When an O atom (neighbours Zn at 1.87 Å (which has 3 O), Zn at 1.99 Å (4 O), Zn at 2.00 Å (4 O), Zn at 2.03 Å (4 O); 2.8 Å from the defect) at an O vacancy (charge +2; the missing O was bonded to 1 In and 3 Zn; nearest metals Zn at 1.6 Å, Zn at 2.2 Å, Zn at 2.2 Å, In at 3.2 Å and In at 3.3 Å) in amorphous In-Zn mixed oxide with a molar In-to-Zn ratio of 1:2 is calculated with HSE06 on r2SCAN geometries (remark: such values missed their lab check; a learned potential made the glass; includes a lasting rearrangement of the glass), the quadrupole coupling C_Q of ¹⁷O is 2.31 MHz and the field-gradient asymmetry η is 0.19.
When an O atom (bonded to 3 In and 1 Zn; 3.65 Å from the defect) at an O vacancy (charge +2; the missing O was bonded to 2 In and 1 Zn; nearest metals Zn at 2.3 Å, In at 2.3 Å, In at 2.5 Å, Zn at 3.0 Å and Zn at 3.1 Å) in amorphous In-Zn mixed oxide with a molar In-to-Zn ratio of 5:1 is calculated with HSE06 on r2SCAN geometries (remark: such values missed their lab check; a learned potential made the glass), the quadrupole coupling C_Q of ¹⁷O is 1.43 MHz.
We ran DFT-r2SCAN on an O atom (bonded to 3 Ga at 1.79 to 2.08 Å) in amorphous In-Ga mixed oxide with a molar In-to-Ga ratio of 1:2 (defect-free, quenched sample 4) (remark: such values missed their lab check; a learned potential made the glass) and found that its quadrupole coupling C_Q of ¹⁷O is 4.67 MHz and its field-gradient asymmetry η is 0.75.
When an O atom (bonded to 1 In, 2 Ga and 1 Zn at 1.99 to 2.18 Å) in a-In–Ga–Zn–O with cation ratio In:Ga:Zn = 2:3:1 (defect-free, quenched sample 7) is calculated with DFT-r2SCAN (remark: such values missed their lab check; a learned potential made the glass), the quadrupole coupling C_Q of ¹⁷O is 3.53 MHz and the field-gradient asymmetry η is 0.69.
When an O atom (bonded to 3 In and 1 Ga; 3.41 Å from the defect) at an O vacancy holding one H (charge +1; as H on metal; the missing O was bonded to 3 In and 1 Ga; nearest metals Ga at 2.0 Å, In at 2.1 Å, In at 2.2 Å, In at 2.4 Å and In at 3.6 Å) in amorphous In-Ga mixed oxide with a molar In-to-Ga ratio of 3:1 is calculated with DFT-r2SCAN (remark: such values missed their lab check; a learned potential made the glass), the quadrupole coupling C_Q of ¹⁷O is 2.68 MHz and the field-gradient asymmetry η is 0.33.
When an O atom (bonded to 2 In and 1 Ga; 1.49 Å from the defect) at interstitial H (charge +1; as a hydroxyl; nearest metals Ga at 2.4 Å, Ga at 2.4 Å, Ga at 2.4 Å, In at 2.8 Å and In at 2.9 Å) in amorphous In-Ga mixed oxide with a molar In-to-Ga ratio of 2:1 is calculated with HSE06 on r2SCAN geometries (remark: such values missed their lab check; a learned potential made the glass; the sign means little, as η is near 1), the quadrupole coupling C_Q of ¹⁷O is 2.85 MHz.
We ran LAK on r2SCAN geometries on an O atom (bonded to 2 Ga and 1 Zn; 2.55 Å from the defect) at an O vacancy with one H 2.5 Å away (charge -1; as H on metal; the missing O was bonded to 1 Ga and 3 Zn; the metals nearest to the vacant site are Ga at 1.6 Å, Zn at 1.6 Å, Zn at 1.7 Å, Zn at 2.5 Å and Ga at 3.2 Å) in amorphous Ga-Zn mixed oxide with a molar Ga-to-Zn ratio of 1:5 (remark: such values missed their lab check; a learned potential made the glass; metals trap two of the electrons, and in HSE06 such forms are almost never as stable as charge +1) and found that its quadrupole coupling C_Q of ¹⁷O is 4.96 MHz.
We ran DFT-r2SCAN on an O atom (bonded to 1 In and 2 Ga; 3.47 Å from the defect) at two interstitial H from a split H2 (charge 0; as one H on metal and a hydroxyl; the metals nearest to either H are Zn at 1.7 Å, Zn at 1.7 Å, Zn at 2.3 Å, Ga at 2.4 Å and Ga at 2.6 Å) in amorphous InGaZnO4 of low density (5.53 g/cm³) (remark: such values missed their lab check; a learned potential made the glass) and found that its quadrupole coupling C_Q of ¹⁷O is 5.15 MHz and its field-gradient asymmetry η is 0.48.
We ran DFT-r2SCAN on an O atom (bonded to 2 In, 1 Ga and 1 Zn at 1.93 to 2.21 Å) in a-In–Ga–Zn–O with cation ratio In:Ga:Zn = 3:2:1 (defect-free, quenched sample 5) (remark: such values missed their lab check; a learned potential made the glass) and found that its quadrupole coupling C_Q of ¹⁷O is 2.80 MHz and its field-gradient asymmetry η is 0.43.
We ran HSE06 on r2SCAN geometries on an O atom (bonded to 4 In at 2.13 to 2.35 Å) in amorphous In2O3 (defect-free, quenched sample 5) (remark: such values missed their lab check; a learned potential made the glass) and found that its quadrupole coupling C_Q of ¹⁷O is -1.48 MHz.
We ran LAK on r2SCAN geometries on an O atom (bonded to 1 Ga and 2 Zn; to 1 Ga and 3 Zn without the defect; 2.87 Å from the defect) at an O vacancy holding two H (charge 0; as two H on metals; the missing O was bonded to 1 Ga and 3 Zn; nearest metals Zn at 2.0 Å, Ga at 2.2 Å, Zn at 2.3 Å, Zn at 2.3 Å and Ga at 3.3 Å) in amorphous Ga-Zn mixed oxide with a molar Ga-to-Zn ratio of 1:2 (remark: such values missed their lab check; a learned potential made the glass) and found that its quadrupole coupling C_Q of ¹⁷O is 4.31 MHz.
When an O atom (bonded to 1 In and 2 Zn; to 1 In and 3 Zn without the defect; 3.24 Å from the defect) at an O vacancy (charge 0; the missing O was bonded to 3 In and 1 Zn; nearest metals In at 2.2 Å, In at 2.3 Å, Zn at 2.4 Å, Zn at 3.2 Å and Zn at 3.2 Å) in a-In–Ga–Zn–O with cation ratio In:Ga:Zn = 2:1:3 is calculated with LAK on r2SCAN geometries (remark: such values missed their lab check; a learned potential made the glass; it may ionize in a larger cell; includes a lasting rearrangement of the glass), the quadrupole coupling C_Q of ¹⁷O is -1.84 MHz.
We ran DFT-r2SCAN on an O atom (bonded to 3 Ga and 1 Zn at 1.87 to 2.42 Å) in amorphous Ga-Zn mixed oxide with a molar Ga-to-Zn ratio of 5:1 (defect-free, quenched sample 6) (remark: such values missed their lab check; a learned potential made the glass) and found that its quadrupole coupling C_Q of ¹⁷O is 4.75 MHz and its field-gradient asymmetry η is 0.74.
When an O atom (bonded to 4 Ga; to 3 Ga without the defect; 2.81 Å from the defect) at an O vacancy holding one H (charge +1; as H on metal; the missing O was bonded to 1 In and 2 Ga; nearest metals Ga at 1.7 Å, Ga at 1.8 Å, In at 2.6 Å, Ga at 3.3 Å and In at 3.7 Å) in amorphous In-Ga oxide (In:Ga = 1:5) is calculated with DFT-r2SCAN (remark: such values missed their lab check; a learned potential made the glass), the quadrupole coupling C_Q of ¹⁷O is -1.95 MHz and the field-gradient asymmetry η is 0.22.
We ran LAK on r2SCAN geometries on an O atom (bonded to 3 In; 3.07 Å from the defect) at an O vacancy (charge +2; the missing O was bonded to 3 In and 1 Zn; nearest metals Zn at 2.1 Å, In at 2.4 Å, In at 2.5 Å, In at 3.0 Å and Zn at 3.7 Å) in amorphous In-Zn mixed oxide with a molar In-to-Zn ratio of 2:1 (remark: such values missed their lab check; a learned potential made the glass; includes a lasting rearrangement of the glass) and found that its quadrupole coupling C_Q of ¹⁷O is 3.62 MHz.
When an O atom (neighbours Zn at 1.84 Å (which has 4 O), Ga at 1.96 Å (4 O), In at 2.11 Å (5 O), Zn at 2.16 Å (5 O); 2.35 Å from the defect) at interstitial H (charge -1; as H on metal; nearest metals Ga at 1.8 Å, In at 2.1 Å, Ga at 2.5 Å, Zn at 2.6 Å and Ga at 2.6 Å) in a-In–Ga–Zn–O with cation ratio In:Ga:Zn = 1:3:2 is calculated with DFT-r2SCAN (remark: such values missed their lab check; a learned potential made the glass; usually not the lowest form at this charge), the quadrupole coupling C_Q of ¹⁷O is 2.57 MHz and the field-gradient asymmetry η is 0.52.